Mg2In3GaO8 (space group R-3m), Zn substituting for In, 1 in 12 by CAM-B3LYP => calculated HOMO-LUMO gap 3.545 eV, net magnetic moment of the simulation cell (spin only) 1 Bohr magnetons, max. atomic spin moment ms 0.210 Bohr magnetons
21R-SiC (space group R3m, no. 160), substitutional W impurity at the Si site (W_Si) (site 3 of 7), x_W = 14.3% by DFT (PBEsol) => calculated HOMO-LUMO gap 0.000 eV
In4NP2As (space group Amm2, no. 38), neutral P-on-N antisite defect (P_N), 32-site supercell by DFT (PBEsol) => calculated HOMO-LUMO gap 0.000 eV
Mg4Zn3O7 (space group Imm2, no. 44), substitutional Cl impurity at the O site (Cl_O) (site 2 of 7), x_Cl = 14.3% by DFT (LDA) => calculated HOMO-LUMO gap 0.000 eV